First-principles data

In-Ga-O in the amorphous phase (In:Ga at. ratio 2:1), In atom (bonded to 5 O; 3.37 Å from the defect) at interstitial H (charge -1; as H on metal; nearest metals Ga at 1.7 Å, In at 1.9 Å, Ga at 3.0 Å, In at 3.2 Å and In at 3.4 Å)
functional: HSE06 on r²SCAN geometries
remark: such values missed their lab check, which had only other elements; a learned potential made the glass; the structure isn't a minimum in HSE06; usually not the lowest form at this charge
¹¹⁵In nuclear quadrupole coupling constant (C_Q): 121 MHz

amorphous mixed oxide of indium, gallium and zinc in the atomic proportions 5:1:3, In atom (bonded to 5 O and 1 H; to 6 O without the defect; 2.03 Å from the defect) at an O vacancy holding one H (charge +1; as H on metal; the missing O was bonded to 2 In and 2 Zn; nearest metals Zn at 1.8 Å, In at 2.2 Å, In at 2.2 Å, Zn at 2.9 Å and Zn at 3.5 Å)
functional: LAK on r²SCAN geometries
remark: such values missed their lab check, which had only other elements; a learned potential made the glass
¹¹⁵In nuclear quadrupole coupling constant (C_Q): 104 MHz

amorphous mixed oxide of indium, gallium and zinc in the atomic proportions 1:3:2, In atom (with a share of the trapped electrons; neighbours O at 2.09, 2.11 and 2.25 Å; nearest metal Zn at 2.56 Å; 2.18 Å from the defect) at an O vacancy holding one H (charge -1; as H on metal; the missing O was bonded to 2 In, 1 Ga and 1 Zn; nearest metals Ga at 2.1 Å, In at 2.2 Å, Zn at 2.2 Å, In at 2.4 Å and Zn at 3.2 Å)
functional: HSE06 on r²SCAN geometries
remark: such values missed their lab check, which had only other elements; a learned potential made the glass; it may ionize in a larger cell; metals trap two of the electrons, and in HSE06 such forms are almost never as stable as charge +1
¹¹⁵In nuclear quadrupole coupling constant (C_Q): -375 MHz
electric field gradient asymmetry parameter: 0.73

amorphous mixed oxide of indium, gallium and zinc in the atomic proportions 10:1:1, In atom (neighbours O at 2.11, 2.17, 2.20 and 2.26 Å; H at 1.92 Å; nearest metal In at 3.16 Å; 1.92 Å from the defect) at interstitial H (charge -1; as H on metal; nearest metals In at 1.9 Å, In at 2.0 Å, Zn at 2.5 Å, In at 3.0 Å and In at 3.6 Å)
functional: DFT (r2SCAN)
remark: such values missed their lab check, which had only other elements; a learned potential made the glass; usually not the lowest form at this charge
¹¹⁵In nuclear quadrupole coupling constant (C_Q): 204 MHz
electric field gradient asymmetry parameter: 0.08

low-density a-InGaZnO4 (ρ = 4.75 g/cm³), In atom (bonded to 6 O; to 5 O without the defect; 2.99 Å from the defect) at interstitial H (charge -1; as a hydroxyl; nearest metals Zn at 2.6 Å, Zn at 2.7 Å, In at 3.0 Å, Ga at 3.5 Å and In at 3.8 Å)
functional: LAK on r²SCAN geometries
remark: such values missed their lab check, which had only other elements; a learned potential made the glass; the structure isn't a minimum in HSE06; metals trap two of the electrons, and in HSE06 such forms are almost never as stable as charge +1; includes a lasting rearrangement of the glass
¹¹⁵In nuclear quadrupole coupling constant (C_Q): -287 MHz

In2O3 (amorphous), In atom (with a share of the trapped electrons; neighbours O at 2.13, 2.23, 2.27 and 2.31 Å; nearest metal In at 2.85 Å; 1.89 Å from the defect) at an O vacancy holding one H (charge -1; as H on metal; the missing O was bonded to 3 In; nearest metals In at 1.7 Å, In at 1.9 Å, In at 2.2 Å, In at 3.3 Å and In at 3.7 Å)
functional: DFT (r2SCAN)
remark: such values missed their lab check, which had only other elements; a learned potential made the glass; the structure isn't a minimum in HSE06; it may ionize in a larger cell; metals trap two of the electrons, and in HSE06 such forms are almost never as stable as charge +1
¹¹⁵In nuclear quadrupole coupling constant (C_Q): 208 MHz
electric field gradient asymmetry parameter: 0.61

amorphous In-Ga-Zn oxide (In:Ga:Zn = 2:1:3), In atom (bonded to 5 O; to 6 O without the defect; 2.57 Å from the defect) at an O vacancy holding two H (charge 0; as two H on metals; the missing O was bonded to 3 In and 1 Zn; nearest metals In at 2.0 Å, In at 2.1 Å, Zn at 2.5 Å, In at 2.6 Å and Zn at 3.2 Å)
functional: HSE06 on r²SCAN geometries
remark: such values missed their lab check, which had only other elements; a learned potential made the glass
¹¹⁵In nuclear quadrupole coupling constant (C_Q): -272 MHz

In-Ga-O in the amorphous phase (In:Ga at. ratio 1:5), In atom (bonded to 5 O at 2.03 to 2.28 Å), defect-free, quenched sample 7
functional: DFT (r2SCAN)
remark: such values missed their lab check, which had only other elements; a learned potential made the glass; the sign means little, as η is near 1
¹¹⁵In nuclear quadrupole coupling constant (C_Q): -297 MHz
electric field gradient asymmetry parameter: 0.93